First-principles data

compound  symmetry  system  method  remark  result  experiment
RuNi2Cu  P-6m2  (11-20) surface, 5.1 Å film  GGA-PBEsol  -  mean nearest-neighbor separation 2.425 Å; geometric slab thickness excluding atomic radii 3.679 Å; shortest interatomic contact 2.414 Å  -
(101) La$_2$Sb surface  P4/nmm  8.2 Å thick film  HSE  -  work function Φ 2.28 eV  -
(100) ordered Cd$_{0.2}$Hg$_{0.8}$S$_{0.4}$Se$_{0.6}$ surface  Imm2  6.4 Å thick film  LDA  doubtful: it includes the strain energy of another functional's geometry  specific surface energy 0.37 J m⁻²  -
MgGa$_3$  Pm$\bar{3}$m  neutral Ga vacancy, Ga-rich limit, 32-atom supercell  r2SCAN-L  doubtful: it includes the strain energy of another functional's geometry  defect formation enthalpy ΔH$_f$ 0.04 eV  -
Sn$_4$Si$_4$CGe$_7$  Pm  neutral Sn vacancy (site 2 of 4), supercell size: 32 atoms  r²SCAN  -  DOS within ~0.4 eV of E$_F$ 0.207 states/eV per atom  -
La$_2$Zn$_3$GaGe$_4$  P$\bar{4}$m2  neutral Zn-on-La antisite, 30-atom cell, μ$_i$ = μ$_i$(pure element)  r²SCAN  -  defect formation enthalpy ΔH$_f$ 3.58 eV  -
Hf$_6$NbC$_4$N$_3$  Cm  neutral Hf vacancy (site 4 of 6), 42-atom cell, μ$_i$ = μ$_i$(pure element)  PET-MAD-S 1.6 (machine-learned potential)  -  defect formation enthalpy ΔH$_f$ 8.23 eV  -
RhAgP$_2$O$_8$  C2/m  -  BEEF-vdW  -  computed band gap 0.00 eV  -
(100) double perovskite strontium iron molybdate surface  I4/m  5.5 Å thick film  r²SCAN  -  CBM depth below vacuum 2.78 eV  -
ordered Ta$_{0.4}$Nb$_{0.6}$Ru  P2/m  neutral Ta-on-Ru antisite (next to 4 Nb, 6 Ru and 4 Ta), supercell size: 30 atoms  GGA-PBEsol  -  DOS within ~0.4 eV of E$_F$ 0.744 states/eV per atom  -
germanium diselenide  I$\bar{4}$2d  substitutional Te on the Ge site, substituted fraction x = 1/16  B1WC  -  computed widest DOS gap near the Fermi level E$_F$ 2.034 eV; computed HOMO-LUMO energy gap ΔE$_{HL}$ 2.034 eV  undoped GeSe2 (amorphous): optical gap 2.18 eV (298 K, Tauc gap)
MoNCl3  P-1  neutral Cl vacancy (site 4 of 6), 40-atom cell  r²SCAN  doubtful: the result may have an error that comes from the set-up or the analysis  largest atomic spin magnetic moment 0.319 μB  -
ordered Ba$_{0.5}$Sr$_{0.5}$SeO$_4$  R$\bar{3}$  substitutional N on the O site (3-fold site), substituted fraction x = 1/32  r2SCAN+D3(BJ)-ATM  -  total spin moment per cell 1 μB; largest atomic spin magnetic moment 0.636 μB  -
Cs2KVCl6  Fm-3m  Hf substituting for V, 1 in 4  GGA-PBEsol  doubtful: the average over energy may be far from the value at the Fermi level itself, and can even change the other way  DOS within ~0.4 eV of E$_F$ 0.310 states/eV per atom  -
Na$_4$InBr$_5$  -  (100) film, slab thickness ca. 14 Å, Miller indices {310} in the underlying cubic lattice, Li substitution at the outermost Na positions  optB88-vdW  -  valence band maximum below the vacuum level 4.68 eV  -
(001) YCoAl$_2$ surface  Cmcm  3.5 Å thick film  r2SCAN+rVV10+SOC  -  work function Φ 3.67 eV  -
Ta$_2$MoS$_5$Se  -  sheet  rev-vdW-DF2  -  DOS within ~0.4 eV of E$_F$ 0.585 states/eV per atom  -
BaTiAs2O8  P-3  neutral As vacancy, 36-atom cell, from the pure elements  r²SCAN  -  defect formation enthalpy ΔH$_f$ 7.81 eV  -
Mn$_3$WO$_6$  R$\bar{3}$  neutral O self-interstitial, 40-atom cell, μ$_i$ = μ$_i$(pure element)  GGA-PBEsol  not the ground state  defect formation enthalpy ΔH$_f$ -1.69 eV  -
(10$\bar{1}$1) Zr$_5$C$_4$ surface  R$\bar{3}$m  11.5 Å thick film  HSE  -  computed band gap 0.00 eV  -
Mn2Co3Al  Cmmm  (010) surface, 11.9 Å film  PBEsol+DMFT  -  long-time d-shell moment in the paramagnet (maximum over sites) 3.558 μB; largest instantaneous d-shell magnetic moment 3.713 μB  -
Ga$_3$Al$_2$B$_3$P$_8$  P222  neutral B-on-Al antisite, supercell size: 32 atoms  DD-RSH-CAM  -  computed widest DOS gap near the Fermi level E$_F$ 1.615 eV; computed HOMO-LUMO energy gap ΔE$_{HL}$ 1.615 eV  -
(100) Co$_2$Al surface  Cmmm  6.0 Å thick film  MEAM (force field)  -  specific surface energy 2.15 J m⁻²  -
Fe$_4$CoGa  P4/mmm  -  PBEsol+DMFT  -  long-time d-shell moment in the paramagnet (maximum over sites) 2.335 μB; largest instantaneous d-shell magnetic moment 2.641 μB  -
Ba$_3$IrC$_3$N$_3$  P6$_3$/m  -  r²SCAN  -  V/N 21.5 Å3/atom  -
PtSn$_2$Nb$_2$S$_{10}$  Cm  sheet, layer number N = 1  r2SCAN+D3(BJ)  -  mean nearest-neighbor separation 2.426 Å; thickness excluding van der Waals radii 3.155 Å; lattice parameter a 3.565 Å; b 31.86 Å  -
SrCuInS$_3$  Cmcm  neutral In-on-Sr antisite, supercell size: 36 atoms  HSE  -  computed widest DOS gap near the Fermi level E$_F$ 1.097 eV; computed HOMO-LUMO energy gap ΔE$_{HL}$ 0.000 eV  -
orthorhombic cadmium diphosphide  -  substitutional Sc on the Cd site, substituted fraction x = 1/16  r²SCAN  -  lattice parameter a 9.954 Å; b 5.442 Å; cell length c 5.195 Å; average bond length at the dopant site (4 nearest neighbors) 2.605 Å; volume change per atom 0.282 %  -
PtTe5  P2/m  -  SevenNet-l3i5 (machine-learned potential)  -  V/N 29.7 Å3/atom  -
Nb6PtAl  Pm-3  Ga substituting for Al, 1 in 4  HSEsol  -  DOS within ~0.4 eV of E$_F$ 0.969 states/eV per atom  -
W$_2$Mo$_2$NbCrC$_6$  Cm  -  LDA  -  DOS within ~0.4 eV of E$_F$ 0.356 states/eV per atom  -
(001) ordered Cs$_{0.5}$Li$_{0.5}$I surface  Immm  8.6 Å thick film  HSE  -  valence band maximum below the vacuum level 6.39 eV  -